First-principles data

Na4PdPtAs4 in C2/m, (100) surface, 20.4 Å film by PW91 (remark: doubtful: it includes the strain energy of another functional's geometry) => surface formation energy 0.28 J/m²
ZnBeCaGe2(100) in P4/nmm, no. 129, 4.0 Å thick film by LDA => surface formation energy 1.07 J/m²
MoGeSi(110) in I4mm, no. 107, 11.6 Å thick film by revPBE (remark: doubtful: it includes the strain energy of another functional's geometry) => surface formation energy 1.82 J/m²
TiSi in Cmmm, (010) surface, 6.3 Å film by r2SCAN => surface formation energy 1.15 J/m²
Na4SSe(101) in P4/mmm, no. 123, 7.7 Å thick film by SevenNet-l3i5 (machine-learned potential) => surface formation energy 0.19 J/m²
Ti2CSi(100) in P2_1/m, no. 11, 4.7 Å thick film by AM05 (remark: doubtful: it includes the strain energy of another functional's geometry) => surface formation energy 1.62 J/m²
Ru in Fm-3m, (110) surface, 13.2 Å film by LDA => surface formation energy 3.44 J/m²
Ga2AsSb(11-20) in P3m1, no. 156, 8.3 Å thick film by r2SCAN+rVV10 (remark: doubtful: it includes the strain energy of another functional's geometry) => surface formation energy 0.59 J/m²
Nb2AsP(010) in Imm2, no. 44, 5.2 Å thick film by PBEsol (remark: doubtful: it includes the strain energy of another functional's geometry) => surface formation energy 2.73 J/m²
MgZnO2 in R-3m, (11-20) surface, 6.0 Å film by r2SCAN+D3(BJ)-ATM => surface formation energy 2.20 J/m²
bismuth disulfide(001) in C2/m, no. 12, 13.2 Å thick film by PBEsol => surface formation energy 0.21 J/m²
In5AlN6(10-10) in P31m, no. 157, 15.8 Å thick film by PBE => surface formation energy 1.31 J/m²
CoGa3 in P42/mnm, (100) surface, 12.5 Å film by LDA (remark: doubtful: it includes the strain energy of another functional's geometry) => surface formation energy 1.83 J/m²
sodium bisulfide(010) in P2_1/m, no. 11, 9.0 Å thick film by PET-OMAD-S+D3(BJ) (machine-learned potential) => surface formation energy 0.49 J/m²
PtIr3(0001) in P6_3/mmc, no. 194, 9.0 Å thick film by r2SCAN (remark: doubtful: it includes the strain energy of another functional's geometry) => surface formation energy 1.94 J/m²
δ-TiH2 in Fm-3m, (110) surface, 9.3 Å film by PBEsol => surface formation energy 1.93 J/m²
InTaS2(11-20) in P-6m2, no. 187, 4.9 Å thick film by PBEsol => surface formation energy 1.27 J/m²
SnHfO4(110) in I4_1md, no. 109, 9.6 Å thick film by PBE (remark: doubtful: it includes the strain energy of another functional's geometry) => surface formation energy 1.15 J/m²
zinc-blende AlAs in F-43m, (110) surface, 12.0 Å film by revPBE+D3(BJ) => surface formation energy 1.13 J/m²
trisodium vanadate(100) in I-42m, no. 121, 10.0 Å thick film by PBE (remark: doubtful: it includes the strain energy of another functional's geometry) => surface formation energy 0.74 J/m²
osbornite (titanium mononitride), (110) surface, 6.0 Å thick film by PW91 (remark: doubtful: it includes the strain energy of another functional's geometry) => surface formation energy 2.71 J/m²
Cu4Ni(001) in C2/m, no. 12, 10.9 Å thick film by PBE => surface formation energy 1.52 J/m²
titania(001) in Pnma, no. 62, 9.0 Å thick film by Buckingham (force field) => surface formation energy 0.74 J/m² [experiment: TiO2 (rutile, P42/mnm): mean surface energy = 2.2 J/m² (surface enthalpy)]
tantalum(V) oxide(010) in Pmmn, no. 59, 19.5 Å thick film by SevenNet-0 (machine-learned potential) => surface formation energy 0.61 J/m²
L11 CuPt(11-20), 5.5 Å thick film by PET-OMAD-S (machine-learned potential) => surface formation energy 2.17 J/m²
Sn2CGe(11-20) in R3m, no. 160, 7.7 Å thick film by WC (remark: doubtful: it includes the strain energy of another functional's geometry) => surface formation energy 0.63 J/m²
NbTa2N3(10-10) in P-62m, no. 189, 4.5 Å thick film by PBEsol => surface formation energy 3.64 J/m²
cristobalite-type boron arsenate(100), 4.5 Å thick film by PBE (remark: doubtful: it includes the strain energy of another functional's geometry) => surface formation energy 1.27 J/m²
MoNb(110) in Pm-3m, no. 221, 13.7 Å thick film by PET-OMat-S (machine-learned potential) => surface formation energy 2.53 J/m²
fcc copper(110), 8.9 Å thick film by PBEsol => surface formation energy 1.86 J/m² [experiment: Cu (Fm-3m): mean surface energy = 1.65 J/m²]
orthorhombic indium monosulfide(010), 5.3 Å thick film by WC (remark: doubtful: it includes the strain energy of another functional's geometry) => surface formation energy 0.60 J/m²
Ga5As3Sb2 in Cm, (010) surface, 8.4 Å film by PET-MAD-S 1.6 (machine-learned potential) => surface formation energy 0.59 J/m²